r2SCAN with spin-orbit coupling predicts that TaS (P-6m2) has an average band spin splitting at the Fermi energy calculated with r2SCAN of 161 meV.
r2SCAN with spin-orbit coupling gives PbAuSe (P213) an average band spin splitting at the Fermi energy calculated with r2SCAN of 50 meV.
r2SCAN with spin-orbit coupling predicts that NbMoIrPt (Pmm2) has an average band spin splitting at the Fermi energy calculated with r2SCAN of 83 meV.
r2SCAN with spin-orbit coupling predicts that In2Ta3S6 (Amm2) has an average band spin splitting at the Fermi energy calculated with r2SCAN of 123 meV.
r2SCAN with spin-orbit coupling predicts that BiPt2Te3 (P3m1) has an average band spin splitting at the Fermi energy calculated with r2SCAN of 150 meV.
r2SCAN with spin-orbit coupling gives InTa2S4 (Pmm2) an average band spin splitting at the Fermi energy calculated with r2SCAN of 140 meV.
r2SCAN with spin-orbit coupling gives PtCdGe (F-43m) an average band spin splitting at the Fermi energy calculated with r2SCAN of 232 meV.
r2SCAN with spin-orbit coupling gives BaAuGe (P-6m2) an average band spin splitting at the Fermi energy calculated with r2SCAN of 92 meV.
r2SCAN with spin-orbit coupling predicts that LaNiSi (I41md) has an average band spin splitting at the Fermi energy calculated with r2SCAN of 26 meV.
symmetry alone (an inversion centre) predicts that NaAgBi (P63/mmc) has an average band spin splitting at the Fermi energy calculated with r2SCAN of 0.000 meV.
r2SCAN with spin-orbit coupling predicts that BaAgPb (P-6m2) has an average band spin splitting at the Fermi energy calculated with r2SCAN of 197 meV.
r2SCAN with spin-orbit coupling predicts that Ta2SbS4 (R3m) has an average band spin splitting at the Fermi energy calculated with r2SCAN of 69 meV.
r2SCAN with spin-orbit coupling gives padmaite (BiPdSe) an average band spin splitting at the Fermi energy calculated with r2SCAN of 51 meV.
r2SCAN with spin-orbit coupling predicts that Ba2PtBi2 (Imm2) has an average band spin splitting at the Fermi energy calculated with r2SCAN of 138 meV.
r2SCAN with spin-orbit coupling predicts that HfIrTe (F-43m) has an average band spin splitting at the Fermi energy calculated with r2SCAN of 167 meV.
r2SCAN with spin-orbit coupling gives TaB2Se4 (P3m1) an average band spin splitting at the Fermi energy calculated with r2SCAN of 211 meV.
r2SCAN with spin-orbit coupling predicts that PdPbSb (P213) has an average band spin splitting at the Fermi energy calculated with r2SCAN of 61 meV.
r2SCAN with spin-orbit coupling predicts that CuPdTe3 (R3m) has an average band spin splitting at the Fermi energy calculated with r2SCAN of 74 meV.
r2SCAN with spin-orbit coupling predicts that BaOsGe3 (I4mm) has an average band spin splitting at the Fermi energy calculated with r2SCAN of 145 meV.
r2SCAN with spin-orbit coupling gives ThRh6As4 (P-6m2) an average band spin splitting at the Fermi energy calculated with r2SCAN of 28 meV.
r2SCAN with spin-orbit coupling gives half-Heusler YAuPb an average band spin splitting at the Fermi energy calculated with r2SCAN of 73 meV.
r2SCAN with spin-orbit coupling predicts that BaPtGe (P213) has an average band spin splitting at the Fermi energy calculated with r2SCAN of 90 meV.
r2SCAN with spin-orbit coupling predicts that BaRhBi3 (I4mm) has an average band spin splitting at the Fermi energy calculated with r2SCAN of 205 meV.
r2SCAN with spin-orbit coupling gives LuPtPb (F-43m) an average band spin splitting at the Fermi energy calculated with r2SCAN of 112 meV.
r2SCAN with spin-orbit coupling gives CuPtTe3 (R3m) an average band spin splitting at the Fermi energy calculated with r2SCAN of 78 meV.
r2SCAN with spin-orbit coupling predicts that SrPtGe3 (I4mm) has an average band spin splitting at the Fermi energy calculated with r2SCAN of 125 meV.
r2SCAN with spin-orbit coupling gives NbMoS4 (Pm) an average band spin splitting at the Fermi energy calculated with r2SCAN of 68 meV.
r2SCAN with spin-orbit coupling gives SrAu3Ge (I4mm) an average band spin splitting at the Fermi energy calculated with r2SCAN of 182 meV.
r2SCAN with spin-orbit coupling predicts that TaMoS4 (Pm) has an average band spin splitting at the Fermi energy calculated with r2SCAN of 126 meV.
r2SCAN with spin-orbit coupling gives HfMoNi6 (P-6m2) an average band spin splitting at the Fermi energy calculated with r2SCAN of 21 meV.
r2SCAN with spin-orbit coupling gives Hf5SbTe4 (Amm2) an average band spin splitting at the Fermi energy calculated with r2SCAN of 91 meV.
r2SCAN with spin-orbit coupling gives TlPbBi (P-6m2) an average band spin splitting at the Fermi energy calculated with r2SCAN of 183 meV.